Relaxed structures from a DFT study of Al(C2H5)I adsorbed on Al-terminated D023-ZrAl3(110)

They can include metastable forms and reference structures, such as a clean host or a free molecule. Learned potentials proposed many of the starting structures, and made any amorphous part.

A slab (Al67C2H5IZr18), relaxed in rev-vdW-DF2 with the first 48 atoms held:
93
Lattice="12.1265 0 0 -0.2084 12.1247 0 0 0 27.5" pbc="T T F"
Al 6.063 0 6
Al 0.993 1.01 6
Al 8.05 2.021 6
Al 2.979 3.031 6
Al 10.036 4.042 6
Al 4.966 5.052 6
Al -0.104 6.062 6
Al 6.952 7.073 6
Al 1.882 8.083 6
Al 8.938 9.094 6
Al 3.869 10.104 6
Al 10.925 11.114 6
Al 3.529 0.505 7.417
Zr 10.662 1.439 7.417
Zr 5.437 2.602 7.417
Al 0.444 3.537 7.417
Al 7.502 4.546 7.417
Zr 2.508 5.481 7.417
Zr 9.41 6.644 7.417
Al 4.416 7.579 7.417
Al 11.474 8.588 7.417
Zr 6.481 9.523 7.417
Zr 1.256 10.685 7.417
Al 8.389 11.62 7.417
Al 6.063 0 8.834
Al 0.993 1.01 8.834
Al 8.05 2.021 8.834
Al 2.979 3.031 8.834
Al 10.036 4.042 8.834
Al 4.966 5.052 8.834
Al -0.104 6.062 8.834
Al 6.952 7.073 8.834
Al 1.882 8.083 8.834
Al 8.938 9.094 8.834
Al 3.869 10.104 8.834
Al 10.925 11.114 8.834
Zr 3.451 0.581 10.25
Al 10.584 1.516 10.25
Al 5.515 2.525 10.25
Zr 0.522 3.46 10.25
Zr 7.423 4.623 10.25
Al 2.43 5.558 10.25
Al 9.488 6.567 10.25
Zr 4.495 7.502 10.25
Zr 11.396 8.665 10.25
Al 6.403 9.599 10.25
Al 1.334 10.608 10.25
Zr 8.467 11.543 10.25
Al 8.042 2.019 11.589
Al 10.037 4.043 11.586
Al -0.102 6.059 11.59
Al 1.892 8.078 11.586
Al 3.871 10.117 11.562
Al 5.848 12.118 11.599
Al 1.011 1.03 11.722
Al 2.966 3.016 11.727
Al 4.978 5.058 11.72
Al 6.93 7.048 11.744
Al 8.945 9.098 11.698
Al 10.926 11.117 11.68
Zr 10.651 1.457 13.044
Zr 5.444 2.588 13.063
Zr 2.498 5.483 13.053
Zr 9.412 6.638 13.059
Zr 6.462 9.533 13.06
Zr 1.267 10.674 13.051
Al 8.479 11.538 13.343
Al 3.475 0.556 13.428
Al 0.505 3.477 13.411
Al 7.448 4.58 13.375
Al 4.472 7.498 13.358
Al 11.402 8.66 13.413
Al 8.056 2.012 14.247
Al 10.037 4.049 14.244
Al 12.016 6.065 14.244
Al 1.867 8.068 14.239
Al 3.818 10.087 14.194
Al 6.091 0.016 14.254
Al 1.002 1.029 14.548
Al 4.986 5.065 14.55
Al 10.943 11.15 14.472
Al 2.967 3.018 14.553
Al 6.977 7.004 14.576
Al 8.944 9.035 14.597
Al 6.295 9.511 15.836
H 4.193 9.01 17.192
I 8.827 9.814 17.228
H 4.374 11.556 17.289
C 5.147 9.504 17.457
C 4.881 10.908 18.024
H 5.624 8.864 18.218
H 5.816 11.413 18.312
H 4.239 10.873 18.919

A slab (Al67C2H5IZr18), relaxed in rev-vdW-DF2 with the first 48 atoms held:
93
Lattice="12.1265 0 0 -0.2084 12.1247 0 0 0 27.5" pbc="T T F"
Al 6.063 0 6
Al 0.993 1.01 6
Al 8.05 2.021 6
Al 2.979 3.031 6
Al 10.036 4.042 6
Al 4.966 5.052 6
Al -0.104 6.062 6
Al 6.952 7.073 6
Al 1.882 8.083 6
Al 8.938 9.094 6
Al 3.869 10.104 6
Al 10.925 11.114 6
Al 3.529 0.505 7.417
Zr 10.662 1.439 7.417
Zr 5.437 2.602 7.417
Al 0.444 3.537 7.417
Al 7.502 4.546 7.417
Zr 2.508 5.481 7.417
Zr 9.41 6.644 7.417
Al 4.416 7.579 7.417
Al 11.474 8.588 7.417
Zr 6.481 9.523 7.417
Zr 1.256 10.685 7.417
Al 8.389 11.62 7.417
Al 6.063 0 8.834
Al 0.993 1.01 8.834
Al 8.05 2.021 8.834
Al 2.979 3.031 8.834
Al 10.036 4.042 8.834
Al 4.966 5.052 8.834
Al -0.104 6.062 8.834
Al 6.952 7.073 8.834
Al 1.882 8.083 8.834
Al 8.938 9.094 8.834
Al 3.869 10.104 8.834
Al 10.925 11.114 8.834
Zr 3.451 0.581 10.25
Al 10.584 1.516 10.25
Al 5.515 2.525 10.25
Zr 0.522 3.46 10.25
Zr 7.423 4.623 10.25
Al 2.43 5.558 10.25
Al 9.488 6.567 10.25
Zr 4.495 7.502 10.25
Zr 11.396 8.665 10.25
Al 6.403 9.599 10.25
Al 1.334 10.608 10.25
Zr 8.467 11.543 10.25
Al 8.045 2.015 11.59
Al 10.037 4.038 11.586
Al -0.102 6.059 11.591
Al 1.886 8.081 11.587
Al 3.872 10.115 11.584
Al 5.843 12.122 11.588
Al 1.005 1.026 11.727
Al 2.966 3.019 11.726
Al 4.979 5.057 11.718
Al 8.948 9.096 11.695
Al 10.916 11.107 11.691
Al 6.93 7.046 11.755
Zr 10.653 1.452 13.047
Zr 6.457 9.545 13.043
Zr 5.445 2.589 13.062
Zr 2.501 5.49 13.059
Zr 9.415 6.63 13.056
Zr 1.256 10.675 13.053
Al 7.46 4.559 13.34
Al 8.49 11.537 13.32
Al 3.473 0.564 13.415
Al 0.503 3.483 13.404
Al 4.474 7.497 13.353
Al 11.388 8.672 13.36
Al 6.088 0.029 14.238
Al 10.041 4.038 14.241
Al 12.016 6.07 14.247
Al 1.855 8.075 14.244
Al 3.788 10.113 14.221
Al 8.062 2.005 14.251
Al 2.966 3.022 14.549
Al 1.006 1.038 14.552
Al 4.994 5.058 14.553
Al 6.999 6.94 14.612
Al 8.876 8.978 14.583
Al 10.974 11.176 14.576
Al 6.077 9.353 15.715
I 9.824 10.124 16.914
H 4.669 11.468 17.559
C 5.714 9.535 17.651
H 4.82 8.933 17.89
H 6.41 11.608 17.87
C 5.517 10.998 18.083
H 6.55 9.075 18.205
H 5.318 11.079 19.164

A slab (Al67C2H5IZr18), relaxed in rev-vdW-DF2 with the first 48 atoms held:
93
Lattice="12.1265 0 0 -0.2084 12.1247 0 0 0 27.5" pbc="T T F"
Al 6.063 0 6
Al 0.993 1.01 6
Al 8.05 2.021 6
Al 2.979 3.031 6
Al 10.036 4.042 6
Al 4.966 5.052 6
Al -0.104 6.062 6
Al 6.952 7.073 6
Al 1.882 8.083 6
Al 8.938 9.094 6
Al 3.869 10.104 6
Al 10.925 11.114 6
Al 3.529 0.505 7.417
Zr 10.662 1.439 7.417
Zr 5.437 2.602 7.417
Al 0.444 3.537 7.417
Al 7.502 4.546 7.417
Zr 2.508 5.481 7.417
Zr 9.41 6.644 7.417
Al 4.416 7.579 7.417
Al 11.474 8.588 7.417
Zr 6.481 9.523 7.417
Zr 1.256 10.685 7.417
Al 8.389 11.62 7.417
Al 6.063 0 8.834
Al 0.993 1.01 8.834
Al 8.05 2.021 8.834
Al 2.979 3.031 8.834
Al 10.036 4.042 8.834
Al 4.966 5.052 8.834
Al -0.104 6.062 8.834
Al 6.952 7.073 8.834
Al 1.882 8.083 8.834
Al 8.938 9.094 8.834
Al 3.869 10.104 8.834
Al 10.925 11.114 8.834
Zr 3.451 0.581 10.25
Al 10.584 1.516 10.25
Al 5.515 2.525 10.25
Zr 0.522 3.46 10.25
Zr 7.423 4.623 10.25
Al 2.43 5.558 10.25
Al 9.488 6.567 10.25
Zr 4.495 7.502 10.25
Zr 11.396 8.665 10.25
Al 6.403 9.599 10.25
Al 1.334 10.608 10.25
Zr 8.467 11.543 10.25
Al 8.042 2.019 11.588
Al 10.037 4.043 11.586
Al -0.102 6.059 11.59
Al 1.892 8.079 11.588
Al 3.871 10.117 11.559
Al 5.85 12.117 11.605
Al 1.011 1.031 11.721
Al 2.966 3.017 11.726
Al 4.977 5.057 11.718
Al 6.931 7.049 11.738
Al 8.946 9.098 11.698
Al 10.925 11.117 11.681
Zr 10.651 1.457 13.044
Zr 1.266 10.674 13.048
Zr 5.444 2.588 13.063
Zr 2.496 5.484 13.053
Zr 9.411 6.638 13.057
Zr 6.463 9.532 13.065
Al 8.479 11.539 13.345
Al 3.473 0.556 13.429
Al 0.503 3.478 13.409
Al 7.449 4.58 13.378
Al 4.471 7.497 13.362
Al 11.402 8.658 13.412
Al 8.057 2.013 14.246
Al 10.036 4.05 14.243
Al 12.015 6.065 14.245
Al 1.866 8.069 14.241
Al 3.813 10.086 14.191
Al 6.087 0.022 14.263
Al 1.001 1.029 14.546
Al 4.986 5.061 14.543
Al 10.944 11.146 14.47
Al 2.965 3.019 14.551
Al 6.978 7.012 14.56
Al 8.948 9.036 14.598
Al 6.305 9.583 15.837
H 4.119 9.77 17.159
H 4.681 7.293 17.312
I 8.818 9.731 17.253
C 5.137 9.436 17.44
C 5.075 8.022 18.039
H 5.495 10.161 18.192
H 6.073 7.671 18.345
H 4.424 7.983 18.928

A slab (Al67C2H5IZr18), relaxed in rev-vdW-DF2 with the first 48 atoms held:
93
Lattice="12.1265 0 0 -0.2084 12.1247 0 0 0 27.5" pbc="T T F"
Al 6.063 0 6
Al 0.993 1.01 6
Al 8.05 2.021 6
Al 2.979 3.031 6
Al 10.036 4.042 6
Al 4.966 5.052 6
Al -0.104 6.062 6
Al 6.952 7.073 6
Al 1.882 8.083 6
Al 8.938 9.094 6
Al 3.869 10.104 6
Al 10.925 11.114 6
Al 3.529 0.505 7.417
Zr 10.662 1.439 7.417
Zr 5.437 2.602 7.417
Al 0.444 3.537 7.417
Al 7.502 4.546 7.417
Zr 2.508 5.481 7.417
Zr 9.41 6.644 7.417
Al 4.416 7.579 7.417
Al 11.474 8.588 7.417
Zr 6.481 9.523 7.417
Zr 1.256 10.685 7.417
Al 8.389 11.62 7.417
Al 6.063 0 8.834
Al 0.993 1.01 8.834
Al 8.05 2.021 8.834
Al 2.979 3.031 8.834
Al 10.036 4.042 8.834
Al 4.966 5.052 8.834
Al -0.104 6.062 8.834
Al 6.952 7.073 8.834
Al 1.882 8.083 8.834
Al 8.938 9.094 8.834
Al 3.869 10.104 8.834
Al 10.925 11.114 8.834
Zr 3.451 0.581 10.25
Al 10.584 1.516 10.25
Al 5.515 2.525 10.25
Zr 0.522 3.46 10.25
Zr 7.423 4.623 10.25
Al 2.43 5.558 10.25
Al 9.488 6.567 10.25
Zr 4.495 7.502 10.25
Zr 11.396 8.665 10.25
Al 6.403 9.599 10.25
Al 1.334 10.608 10.25
Zr 8.467 11.543 10.25
Al 6.064 0.001 11.586
Al 8.052 2.017 11.59
Al 10.046 4.037 11.588
Al -0.102 6.076 11.56
Al 1.877 8.076 11.605
Al 3.861 10.102 11.588
Al 1.005 1.016 11.72
Al 2.958 3.007 11.739
Al 4.973 5.057 11.698
Al 6.952 7.075 11.68
Al 8.957 9.114 11.722
Al 10.912 11.1 11.726
Zr 9.42 6.632 13.049
Zr 6.47 9.54 13.044
Zr 10.651 1.442 13.053
Zr 5.439 2.596 13.059
Zr 2.49 5.491 13.063
Zr 1.263 10.67 13.063
Al 4.505 7.497 13.344
Al 3.476 0.539 13.379
Al 0.498 3.456 13.364
Al 7.429 4.617 13.413
Al 11.419 8.639 13.429
Al 8.449 11.561 13.41
Al 6.064 0.007 14.244
Al 8.043 2.023 14.244
Al 10.02 4.027 14.241
Al 11.968 6.044 14.192
Al 3.876 10.095 14.247
Al 1.907 8.102 14.263
Al 1.013 1.021 14.545
Al 6.97 7.106 14.47
Al 8.947 9.112 14.546
Al 3.002 2.97 14.563
Al 4.972 4.995 14.599
Al 10.911 11.102 14.551
Al 2.327 5.523 15.839
H 0.131 5.594 17.149
I 4.845 5.721 17.245
H 0.905 3.203 17.5
C 1.173 5.379 17.453
H 1.458 6.193 18.142
C 1.238 4.018 18.163
H 2.263 3.778 18.485
H 0.598 3.994 19.059

A slab (Al67C2H5IZr18), relaxed in rev-vdW-DF2 with the first 48 atoms held:
93
Lattice="12.1265 0 0 -0.2084 12.1247 0 0 0 27.5" pbc="T T F"
Al 6.063 0 6
Al 0.993 1.01 6
Al 8.05 2.021 6
Al 2.979 3.031 6
Al 10.036 4.042 6
Al 4.966 5.052 6
Al -0.104 6.062 6
Al 6.952 7.073 6
Al 1.882 8.083 6
Al 8.938 9.094 6
Al 3.869 10.104 6
Al 10.925 11.114 6
Al 3.529 0.505 7.417
Zr 10.662 1.439 7.417
Zr 5.437 2.602 7.417
Al 0.444 3.537 7.417
Al 7.502 4.546 7.417
Zr 2.508 5.481 7.417
Zr 9.41 6.644 7.417
Al 4.416 7.579 7.417
Al 11.474 8.588 7.417
Zr 6.481 9.523 7.417
Zr 1.256 10.685 7.417
Al 8.389 11.62 7.417
Al 6.063 0 8.834
Al 0.993 1.01 8.834
Al 8.05 2.021 8.834
Al 2.979 3.031 8.834
Al 10.036 4.042 8.834
Al 4.966 5.052 8.834
Al -0.104 6.062 8.834
Al 6.952 7.073 8.834
Al 1.882 8.083 8.834
Al 8.938 9.094 8.834
Al 3.869 10.104 8.834
Al 10.925 11.114 8.834
Zr 3.451 0.581 10.25
Al 10.584 1.516 10.25
Al 5.515 2.525 10.25
Zr 0.522 3.46 10.25
Zr 7.423 4.623 10.25
Al 2.43 5.558 10.25
Al 9.488 6.567 10.25
Zr 4.495 7.502 10.25
Zr 11.396 8.665 10.25
Al 6.403 9.599 10.25
Al 1.334 10.608 10.25
Zr 8.467 11.543 10.25
Al 8.043 2.02 11.588
Al 10.037 4.043 11.586
Al -0.102 6.059 11.59
Al 1.892 8.079 11.588
Al 3.87 10.118 11.559
Al 5.85 12.117 11.605
Al 1.011 1.031 11.722
Al 2.966 3.017 11.726
Al 4.978 5.057 11.719
Al 6.931 7.049 11.739
Al 8.946 9.098 11.698
Al 10.925 11.117 11.68
Zr 10.651 1.457 13.044
Zr 1.266 10.674 13.049
Zr 5.444 2.587 13.063
Zr 2.497 5.483 13.053
Zr 9.411 6.638 13.059
Zr 6.463 9.533 13.063
Al 8.479 11.538 13.345
Al 3.473 0.556 13.429
Al 0.503 3.478 13.409
Al 7.448 4.581 13.38
Al 4.47 7.497 13.364
Al 11.402 8.659 13.412
Al 8.057 2.012 14.247
Al 10.036 4.049 14.244
Al 12.015 6.065 14.245
Al 1.866 8.068 14.241
Al 3.814 10.086 14.191
Al 6.087 0.02 14.263
Al 1.001 1.029 14.546
Al 4.985 5.063 14.544
Al 10.943 11.147 14.47
Al 2.965 3.019 14.551
Al 6.974 7.014 14.563
Al 8.945 9.037 14.599
Al 6.303 9.58 15.839
H 4.103 9.729 17.141
I 8.813 9.751 17.25
H 4.747 7.287 17.403
C 5.131 9.447 17.441
C 5.118 8.058 18.098
H 5.454 10.218 18.162
H 6.127 7.752 18.416
H 4.472 8.034 18.99
